DFT results

FrHCl6 (C2/m)
functional: r2SCAN+rVV10
conduction-band mass along the layers: 5.4 mₑ
density of states effective mass for electrons: 14 mₑ
effective density of states for electrons at room temperature: 1.3e+21 cm⁻³
energy separation to the next conduction band: 1.05 eV
mh: 6.4 mₑ
hole eff. mass (in-plane): 5.5 mₑ

NiSnSe4 (Imma)
functional: DFT (r2SCAN)
electric field gradient Vzz at Ni: -0.85 ×10²¹ V/m²
quadrupole asymmetry parameter for nickel: 0.65
magnitude of the Ni quadrupole coupling constant: 3.34 MHz
highest Ni NQR frequency: 1.78 MHz
electric field gradient Vzz at Sn: -2.38 ×10²¹ V/m²
quadrupole asymmetry parameter for tin: 0.25

Ti4RhAu (P4/mmm)
functional: DFT (r2SCAN)
shear elastic modulus: 69.2 GPa
elastic modulus: 181 GPa
Poisson's ratio (μ): 0.31
density: 8.43 g/cm3
B: 156 GPa
universal anisotropy index (5G_V/GR + KV/KR − 6): 0.80

silver orthovanadate (C2/c)
functional: r2SCAN shifted to the HSE06 gap
theoretical absorption onset energy minus bandgap: 0.59 eV
direct-transition absorption onset at α = 10 × 10⁴ cm⁻¹: 3.24 eV
absorption coefficient at 589 nm from direct transitions: 0.00 per μm
ideal solar cell efficiency η (thickness L = 0.5 μm, direct absorption): 7.7 %

Rb2Ni2PtSe4 (Fmmm)
functional: hybrid DFT (HSE06)
theoretical energy gap: 1.8 eV

KRaY(BO3)2 (R3m)
functional: r2SCAN shifted to the HSE06 gap
refractive index n (λ → ∞): 1.73
ion-clamped dielectric constant: 2.98
refractive index at a wavelength of 589 nm: 1.75
static electronic birefringence: 0.056
birefringence Δn at 589 nm: 0.059
V-number: 59

Ba2Sr3Sb4 (P21/c)
functional: r2SCAN+rVV10
volume per atom: 37 Å³ per atom

CaLa4Y3Se8 (R-3m)
functional: r2SCAN+rVV10
electric field gradient Vzz at Ca: 0.15 ×10²¹ V/m²
quadrupole asymmetry parameter for calcium: 0.00
magnitude of the Ca quadrupole coupling constant: 0.152 MHz
highest Ca NQR frequency: 0.032 MHz
electric field gradient Vzz at Y: -0.33 ×10²¹ V/m²
quadrupole asymmetry parameter for yttrium: 0.86

SrSiF (R-3m)
functional: r2SCAN with spin–orbit coupling
valence-band spin splitting: 0.00 meV
valence-band linear Rashba/Dresselhaus spin-splitting coefficient: 0.00 eV Å
SOC-induced conduction-band spin splitting: 0.00 meV
conduction-band spin-splitting coefficient α: 0.00 eV Å

CsBi (P21/c)
functional: hybrid DFT (HSE06)
theoretical energy gap: 0.7 eV

RbMn(PO4)2 (P-1)
functional: r2SCAN+U
μ_0M_s: 0.14 T

NiPd2Cu3 (P4/mmm)
functional: DFT (r2SCAN)
formation energy per atom: 0.0 eV/atom

LaYGa (Pnma)
functional: DFT (r2SCAN)
average spin moment per La atom including induced moments: 0.65 Bohr magnetons
average spin moment per Y atom including induced moments: 0.33 Bohr magnetons

Cd2SiTe4 (I-42m)
functional: r2SCAN+rVV10
formation energy per atom: -0.3 eV/atom

RbBiCl14 (P1)
functional: r2SCAN+rVV10
hole effective mass at 19° from [11−1]: 4.2 mₑ
hole effective mass at 21° from [1−1−1]: 14 mₑ
hole effective mass at 12° from [101]: 16 mₑ

CrFe2AlB4 (Pmmm)
functional: DFT (r2SCAN)
electric field gradient Vzz at Cr: -1.48 ×10²¹ V/m²
quadrupole asymmetry parameter for chromium: 0.87
magnitude of the Cr quadrupole coupling constant: 5.37 MHz
highest Cr NQR frequency: 3.00 MHz
electric field gradient Vzz at Fe: 1.95 ×10²¹ V/m²
quadrupole asymmetry parameter for iron: 0.56